First-principles data

- Fe7SnAl4 [No. 164]: HISS calculated energy band gap 0.00 eV
- YCrRh6 [No. 123]: HSE06 calculated energy band gap 0.00 eV
- Pb3Zn3S2Te4 [P4mm]: HSE06 calculated energy band gap 0.00 eV
- Pb7SSe4Te2 [No. 166], +1.6% strain along [11-20], no Poisson relaxation: PBEsol calculated energy band gap 0.30 eV
- Hf3TiS4Se4 [No. 164], +1.5% biaxial strain in (0001), no Poisson relaxation: TASK calculated energy band gap 0.52 eV
- LN (LiNbO3) [No. 167], with the lattice vectors of LiUO3: PBEsol calculated energy band gap 1.81 eV [experimental value: unstrained LiNbO3 (R3c): band gap 4.19 eV (ultraviolet reflectivity)]
- 2H-zinc(II) selenide, starting from the wurtzite structure: HSE06 calculated energy band gap 2.48 eV [experimental value: band gap 2.83 eV (wurtzite, 300 K, direct)]
- cadmium metagermanate (CdGeO3) [No. 167], at 20 GPa: HSE06+D3(BJ) calculated energy band gap 3.81 eV
- RbAgBr3 [No. 87]: PBEsol calculated energy band gap 0.00 eV
- Rb2MgH4 [No. 139]: HSE06 calculated energy band gap 4.36 eV
- MnAu7 [No. 225], with the lattice vectors of MnRh7: HSE06 calculated energy band gap 0.00 eV
- GeAs2O7 [No. 176]: HSE06 calculated energy band gap 4.79 eV
- silver gallium ditelluride (AgGaTe2) [No. 38], with the lattice vectors of AgAlTe2: r²SCAN-L calculated energy band gap 0.00 eV [experimental value: unstrained AgGaTe2 (chalcopyrite, I-42d): band gap 1.32 eV (direct)]
- AgCu3Al6 [No. 156]: HSEsol calculated energy band gap 0.00 eV
- Mg2Pb5S5Se2 [No. 8]: HSE06 calculated energy band gap 1.09 eV
- NpRh2Ge2 [No. 139], uniaxially strained by +4.5% along [001]: PBEsol+SOC calculated energy band gap 0.00 eV
- Li5HF4 [No. 166], (0001)-plane biaxial strain: +1.5%: HSE06 calculated energy band gap 6.48 eV
- titanium(IV) sulfide (TiS2), free-standing 2D crystal, with the lattice vectors of HfS2: r²SCAN calculated energy band gap 0.88 eV
- Ti2TaV3C4 [No. 164], at 16 GPa: PBEsol+SOC calculated energy band gap 0.00 eV
- gamma-pentaniobium trisilicide: HSE06 calculated energy band gap 0.00 eV [experimental value: Nb5Si3 (I4/mcm): band gap 0 eV (metallic, no gap)]
- CO2 [Pa-3], at 6 GPa: LDA calculated energy band gap 7.06 eV
- MoRh8 [No. 139], (001)-plane biaxial strain: -3%: WC calculated energy band gap 0.00 eV
- Zr3Pt4As4 [No. 121]: HISS calculated energy band gap 1.30 eV
- okayamalite (Ca2B2SiO7), uniaxially strained by -2% along [100]: vdW-DF3-opt2 calculated energy band gap 5.87 eV
- ZrSe3 [Cmcm]: r²SCAN+D3(BJ) calculated energy band gap 0.56 eV [experimental value: ZrSe3 (ZrSe3 type, P21/m): optical gap 1.2 eV (optical absorption)]
- SmInTeSe [No. 160]: PBEsol calculated energy band gap 0.00 eV
- KScRu2O6 [No. 123], at 6 GPa: r²SCAN calculated energy band gap 0.00 eV
- Sr3PbS4 [No. 123], with the lattice vectors of Sr3CaS4: evGW0@r²SCAN calculated energy band gap 2.18 eV
- B6NP4As [No. 156]: GW (G0W0@HSE06) calculated energy band gap 1.47 eV
- tungsten(VI) oxytetrabromide (WOBr4) [No. 79], (001)-plane biaxial strain: -0.75%: LDA calculated energy band gap 0.99 eV
- MgHg3Te4 [R3m]: r²SCAN0 calculated energy band gap 1.14 eV
- Hf2PtS2Se4 [No. 8], uniaxially strained by +2% along [001]: OFR2 calculated energy band gap 0.90 eV